Computed values

Fe$_{2}$Al (I4$_{1}$/amd, No. 141) was studied in PET-OMat-S (machine-learned potential) (remark: doubtful: the cell is unstable against strain in DFT), where its shear modulus (Hill average) equals 39.90 GPa, its Young's modulus (Hill average) equals 109.1 GPa, its elastic constant C11 equals 142.1 GPa, its elastic constant C12 equals 136.7 GPa, its elastic constant C13 equals 126.1 GPa and its elastic constant C33 equals 169.9 GPa. MoPt2Cu (P4/mmm) was studied in rVV10, where its density of states within about 0.4 eV of the Fermi level equals 0.599 states/eV per atom. Within SCAN, the (110) surface of Sr2HgAsSb (Cmc21) (8.8 Å film) is found to have an electron affinity of 2.17 eV. Within GAM, Y3Sc2InN6 (Cmmm) is found to have an electron effective mass of 0.24 electron masses. Heusler ZrAu$_{2}$In was studied in DFT (PBEsol), where its density of states within about 0.4 eV of the Fermi level equals 0.365 states/eV per atom. Within PBEsol+DMFT, Sn$_{\mathrm{Cr}}$ in Cr$_{2}$InTe$_{4}$ (I4$_{1}$/amd, No. 141) (substitution level 1/8) is found to have a largest lasting moment of a d shell in the paramagnet of 3.666 μB and a largest instantaneous moment of a d shell of 3.841 μB. Within DFT (r2SCAN), a (010) slab of VO$_{2}$ (vanadium dioxide) (P$\bar{1}$, No. 2) (10.0 Å thick film) is found to have a surface energy of 0.58 J/m². a BaMgAuZn(11$\bar{2}$0) slab (R3m, No. 160) (4.7 Å thick film) was studied in DFT (PBEsol), where its density of states within about 0.2 eV of the Fermi level equals 0.579 states/eV per atom. Hf$_{5}$MnSb$_{2}$ (I4/mcm, No. 140) was studied in DFT (PBEsol), where its magnetic moment equals 0.09 μB per atom. Within DFT (r2SCAN), Mn substituting for Ag in AgGa2Se4 (P-42m) (1 in 4) is found to have a lattice constant a of 5.359 Å, a lattice constant c of 6.175 Å, a mean distance from the doped site to its 4 nearest neighbours of 2.518 Å and a change in volume per atom of -0.563 %. A neutral Ni-on-Sb antisite (site 2 of 3) in Nb3Ni5Sb5 (C2) (26-atom cell, from the pure elements) was studied in N12 (remark: doubtful: it includes the strain energy of another functional's geometry), where its formation energy equals 3.72 eV. Within r2SCAN+SOC, the (100) surface of AgInBi (Immm) (8.3 Å film) (remark: doubtful) is found to have a density of states within about 0.2 eV of the Fermi level of 0.415 states/eV per atom. In$_{\mathrm{Mn}}$ in MnS (manganese sulfide) (I$\bar{4}$m2, No. 119) (substitution level 1/16) was studied in PBEsol+DMFT, where its largest lasting moment of a d shell in the paramagnet equals 4.759 μB and its largest instantaneous moment of a d shell equals 4.784 μB. CaPbSn$_{2}$Te$_{2}$S$_{2}$ (Imma, No. 74) was studied in DFT (LDA) (remark: doubtful: it includes the strain energy of another functional's geometry), where its energy of mixing from CaPbSn2Te4 and CaPbSn2S4 in the Imma structure equals 99.27 meV/atom. Within r2SCAN+D3(BJ), a free-standing 2D crystal of Ti$_{3}$Te$_{2}$ (I4/mmm, No. 139) (1L) is found to have a cleavage energy of 0.61 J/m². Within PBEsol+D3, neutral v$_{\mathrm{H}}$ in CaCdPH (P6$_{3}$mc, No. 186) (32-site supercell, all Δμ = 0 relative to the elemental phases) (remark: doubtful: it includes the strain energy of another functional's geometry) is found to have a formation energy of 1.09 eV. Neutral v$_{\mathrm{O}}$ (6-fold site) in Ba$_{3}$SrFe$_{2}$O$_{9}$ (P$\bar{3}$m1, No. 164) (45-atom simulation cell) was studied in DFT (r2SCAN) (remark: not the ground state), where its computed widest gap near the Fermi level equals 0.386 eV and its computed gap between filled and empty levels equals 0.386 eV. Sb$_{\mathrm{Te}}$ (site 2 of 4) in a sheet of TaMoTe$_{4}$ (substitution level 1/24) was studied in PET-OMat-S (machine-learned potential), where its substitution energy equals 0.93 eV. V2Sn3Se10 (C2/m) was studied in PET-OMat-S (machine-learned potential) (remark: doubtful: it includes the strain energy of another functional's geometry), where its formation energy equals -0.40 eV per atom. Within HSEsol, neutral v$_{\mathrm{As}}$ (site 1 of 2) in Nb$_{8}$As$_{3}$P$_{5}$ (Cmm2, No. 35) (32-atom simulation cell) is found to have a density of states within about 0.4 eV of the Fermi level of 0.254 states/eV per atom. Cu$_{2}$AsSe$_{2}$S (Cmc2$_{1}$, No. 36) was studied in DFT (r2SCAN), where its computed band gap equals 0.00 eV. A neutral Cu interstitial in Na2CdSnCl6 (R3) (30-atom cell, from the pure elements) was studied in DFT (PBEsol), where its formation energy equals 2.07 eV. A (001)-cut slab of HfTaSi (≈7-Å-thick layer with the outermost Hf substituted by Zr, indices in the ordered crystal's lattice basis) was studied in DFT (LDA), where its work function equals 3.46 eV. Sb$_{\mathrm{Te}}$ (site 1 of 2) in Zr$_{3}$SSe$_{3}$Te$_{2}$ (P3m1, No. 156) (substitution level 1/8) was studied in HSE12s, where its density of states within about 0.4 eV of the Fermi level equals 0.151 states/eV per atom.